wurtzite-type Al₀.₇₅Sc₀.₂₅N with boron substituted on 12.5% of the cation sites, stress-free, one quasi-random Al30Sc12B6N48 cell by DFT (PBEsol) (remark: the same calculation in HSE06 missed its lab check) → calculated band gap Eg (counting any defect levels) 2.0 eV
NaCl-type GaN with 16.7% Zn and 16.7% Ti substitution on the cation sublattice, stress-free, one quasi-random Ga32Zn8Ti8N48 cell by HSE06 on r²SCAN+rVV10 geometries (remark: this method missed its lab check) → calculated band gap Eg (counting any defect levels) 2.2 eV
tetragonal (P42/nmc) ZrO2 with Pr on 6.25% of the cation sites and compensating vacancies on 1.56% of the O sites, stress-free, one quasi-random Zr30Pr2O63 cell by r²SCAN+rVV10 (remark: not checked against measurements; 4f levels left out) → calculated band gap Eg (counting any defect levels) 4.4 eV
polar Pca2₁ phase of HfO₂ with 3.12 cat.% Nb and N on 1.56% of anion sites, stress-free, one quasi-random Hf31NbO63N cell, uniform polarization reversal with oxygen crossing the cation planes, through Pbcm by HSE06 on r²SCAN+rVV10 geometries → calculated band gap Eg (at the transition state) 4.8 eV